Computed values

We ran derived from HSE06, and from the study of doping limits (r²SCAN, against HSE06's band edges) on Cd4TeSe3 (#121) and found that its separation of the n-type and p-type Fermi-level pinning energies is 2.37 eV.
We ran derived from HSE06, and from the study of doping limits (r²SCAN, against HSE06's band edges) on Ag2CdZn3Ga2S8 (#1) and found that its separation of the n-type and p-type Fermi-level pinning energies is 1.25 eV.
We ran derived from HSE06, and from the study of doping limits (r²SCAN, against HSE06's band edges) on BeCdSn2P4 (I-4) and found that its separation of the n-type and p-type Fermi-level pinning energies is 1.25 eV.
When InAl2N3 (Cmc21) is calculated with derived from HSE06+D3, and from the study of doping limits (r²SCAN, against HSE06's band edges), the separation of the n-type and p-type Fermi-level pinning energies is 3.96 eV.
We ran derived from HSE06, and from the study of doping limits (r²SCAN+rVV10, against HSE06's band edges) on Cu2CdSiTe3S (#8) and found that its separation of the n-type and p-type Fermi-level pinning energies is 0.70 eV.
When In8SbP7 (#216) is calculated with derived from HSE06, and from the study of doping limits (r²SCAN, against HSE06's band edges), the separation of the n-type and p-type Fermi-level pinning energies is 2.23 eV.
We ran derived from HSE06, and from the study of doping limits (r²SCAN+rVV10, against HSE06's band edges) on MgZnTeSe (#160) and found that its separation of the n-type and p-type Fermi-level pinning energies is 2.63 eV.
We ran derived from HSE06, and from the study of doping limits (r²SCAN, against HSE06's band edges) on BaIn2Te4 (Cccm) and found that its separation of the n-type and p-type Fermi-level pinning energies is 1.78 eV.
When La2Ce2O7 (lanthanum cerate) (#227) is calculated with derived from HSE06, and from the study of doping limits (r²SCAN, against HSE06's band edges), the separation of the n-type and p-type Fermi-level pinning energies is 1.58 eV.
When Cu2CdGeTe3Se (#8) is calculated with derived from HSE06, and from the study of doping limits (r²SCAN+rVV10, against HSE06's band edges), the separation of the n-type and p-type Fermi-level pinning energies is 0.59 eV.
When MgIn2N2 (#166) is calculated with derived from HSE06, and from the study of doping limits (r²SCAN, against HSE06's band edges), the separation of the n-type and p-type Fermi-level pinning energies is 1.28 eV.
When Sr3(AsO4)2 (R-3m) is calculated with derived from HSE06, and from the study of doping limits (r²SCAN+rVV10, against HSE06's band edges), the separation of the n-type and p-type Fermi-level pinning energies is 3.42 eV.
When cubic aluminum monophosphide is calculated with derived from HSE06, and from the study of doping limits (r²SCAN, against HSE06's band edges), the separation of the n-type and p-type Fermi-level pinning energies is 3.40 eV.
We ran derived from HSE06, and from the study of doping limits (r²SCAN+rVV10, against HSE06's band edges) on NaSmTe2 (R-3m) and found that its separation of the n-type and p-type Fermi-level pinning energies is 2.14 eV.
We ran derived from HSE06, and from the study of doping limits (r²SCAN, against HSE06's band edges) on RhPS (#198) and found that its separation of the n-type and p-type Fermi-level pinning energies is 2.35 eV.
We ran derived from HSE06, and from the study of doping limits (r²SCAN+rVV10, against HSE06's band edges) on Sn2Sb2Se5 (P-3m1) and found that its separation of the n-type and p-type Fermi-level pinning energies is 0.08 eV.
We ran derived from HSE06, and from the study of doping limits (r²SCAN, against HSE06's band edges) on ZnBeTe2 (#115) and found that its separation of the n-type and p-type Fermi-level pinning energies is 2.40 eV.
When ZnInAsTe (#31) is calculated with derived from HSE06, and from the study of doping limits (r²SCAN+rVV10, against HSE06's band edges), the separation of the n-type and p-type Fermi-level pinning energies is 1.10 eV.
When TlGe3SbTe5 (#8) is calculated with derived from HSE06, and from the study of doping limits (r²SCAN, against HSE06's band edges), the separation of the n-type and p-type Fermi-level pinning energies is -0.02 eV.
We ran derived from HSE06, and from the study of doping limits (r²SCAN+rVV10, against HSE06's band edges) on chalcopyrite zinc silicon diarsenide and found that its separation of the n-type and p-type Fermi-level pinning energies is 1.76 eV.
When Sr5O4 (I4/m) is calculated with derived from HSE06, and from the study of doping limits (r²SCAN, against HSE06's band edges), the separation of the n-type and p-type Fermi-level pinning energies is 0.61 eV.
We ran derived from HSE06, and from the study of doping limits (r²SCAN+rVV10, against HSE06's band edges) on Sb2TeS2 (R3m) and found that its separation of the n-type and p-type Fermi-level pinning energies is 0.12 eV.
We ran derived from HSE06, and from the study of doping limits (r²SCAN, against HSE06's band edges) on Cu2InGaTe4 (#82) and found that its separation of the n-type and p-type Fermi-level pinning energies is 1.08 eV.
We ran derived from HSE06, and from the study of doping limits (r²SCAN, against HSE06's band edges) on YAuO2 (#194) and found that its separation of the n-type and p-type Fermi-level pinning energies is 2.45 eV.
We ran derived from HSE06, and from the study of doping limits (r²SCAN+rVV10, against HSE06's band edges) on KGaSb4 (#62) and found that its separation of the n-type and p-type Fermi-level pinning energies is 1.58 eV.
We ran derived from HSE06, and from the study of doping limits (r²SCAN, against HSE06's band edges) on Sr2HfO4 (#55) and found that its separation of the n-type and p-type Fermi-level pinning energies is 3.98 eV.
We ran derived from HSE06, and from the study of doping limits (r²SCAN, against HSE06's band edges) on CdGaON (#29) and found that its separation of the n-type and p-type Fermi-level pinning energies is 1.12 eV.
When chalcopyrite ZnSiSb2 is calculated with derived from HSE06+D3, and from the study of doping limits (r²SCAN, against HSE06's band edges), the separation of the n-type and p-type Fermi-level pinning energies is 0.88 eV.
When defect chalcopyrite zinc aluminum telluride is calculated with derived from HSE06, and from the study of doping limits (r²SCAN+rVV10, against HSE06's band edges), the separation of the n-type and p-type Fermi-level pinning energies is 1.37 eV.
When Sc2GeTe4 (C2/m) is calculated with derived from HSE06, and from the study of doping limits (r²SCAN, against HSE06's band edges), the separation of the n-type and p-type Fermi-level pinning energies is -0.20 eV.
We ran derived from HSE06, and from the study of doping limits (r²SCAN, against HSE06's band edges) on hexagonal Al4SiC4 and found that its separation of the n-type and p-type Fermi-level pinning energies is -0.07 eV.
When ZnIn2SnP4 (#121) is calculated with derived from HSE06, and from the study of doping limits (r²SCAN, against HSE06's band edges), the separation of the n-type and p-type Fermi-level pinning energies is 0.91 eV.